Simulation summary

Within r2SCAN on HSE06 geometries, the complex formed by a Be dopant on a B site and a missing N atom in BN (space group F4̄3m) (charge +1, spin 1/2, about C3v symmetry, nucleus: B with 4 N at 1.55 to 1.61 Å, 2.4 Å from the atom with the most spin, mean of 3 alike) is found to have a boron-11 quadrupole coupling constant (QCC) of 0.71 MHz and a spin density integrated over the atom's Voronoi cell of 0.006 electrons.
The complex formed by a B dopant on a C site and a Ge dopant on a Si site in 4H-SiC (4H polytype, charge 0, spin 1/2, on the hexagonal site of Si and the quasi-cubic site of C, about C1 symmetry, nucleus: B with 3 Si at 1.91 to 1.98 Å and 1 Ge at 2.01 Å, part of the defect and with the most spin) was studied in DFT-HSE06, where its boron-11 quadrupole coupling constant (QCC) equals 2.14 MHz, its asymmetry parameter of the electric-field-gradient (EFG) tensor equals 0.32, its spin density integrated over the atom's Voronoi cell equals 0.310 electrons, its local s-channel spin population (PAW-sphere projection) equals 0.009 electrons and its p-orbital spin population in the atom's PAW sphere equals 0.178 electrons.
Within DFT-HSE06, the complex formed by a substitutional B atom and a substitutional S atom in cubic diamond (C) (charge 0, spin 1/2, about Cs symmetry, nucleus: B with 3 C at 1.55 to 1.56 Å and 1 S at 1.72 Å, part of the defect, 1.72 Å from the atom with the most spin) is found to have a boron-11 quadrupole coupling constant (QCC) of 1.98 MHz, an asymmetry parameter of the electric-field-gradient (EFG) tensor of 0.07, a spin density integrated over the atom's Voronoi cell of 0.006 electrons, a local s-channel spin population (PAW-sphere projection) of -0.002 electrons and a p-orbital spin population in the atom's PAW sphere of -0.009 electrons.
Within r2SCAN on HSE06 geometries, the complex formed by a B dopant on a Ga site and a F dopant on a N site in wurtzite GaN (charge +1, spin 1/2, about C1 symmetry, nucleus: B with 3 N at 1.53 Å, part of the defect, 3.71 Å from the atom with the most spin) (remark: this charge is never the stable one) is found to have a boron-11 quadrupole coupling constant (QCC) of 3.66 MHz and a spin density integrated over the atom's Voronoi cell of 0.004 electrons.
Within DFT-HSE06, B on Ga's site next to a vacancy of As in zinc-blende GaAs (space group F-43m) (charge 0, spin 1/2, about Cs symmetry, nucleus: B with 3 As at 2.06 to 2.07 Å, part of the defect and with the most spin) (remark: this charge is never the stable one) is found to have a boron-11 quadrupole coupling constant (QCC) of 0.26 MHz, an asymmetry parameter of the electric-field-gradient (EFG) tensor of 0.08, a spin density integrated over the atom's Voronoi cell of 0.612 electrons, a local s-channel spin population (PAW-sphere projection) of 0.035 electrons and a p-orbital spin population in the atom's PAW sphere of 0.250 electrons.